{"formula": "Fe2Co2Al3Si", "sg": "P4mm", "case": "2 + 2 superlattice", "xc": "PBEsol", "magnetic moment [μ_B/atom]": 0.1}
{"formula": "Hg3ZnSeSTe2", "sg": "P3m1", "case": "superlattice period 1 + 1", "xc": "r2SCAN", "calculated density [g/cc]": 7.169, "mean distance to the closest neighbouring atom [Å]": 2.600, "lattice parameter a [Å]": 4.379, "unit-cell edge length c [Å]": 14.41, "average nearest-neighbor distance around S (CN = 4) [Å]": 2.622, "average nearest-neighbor distance around Se (CN = 4) [Å]": 2.637}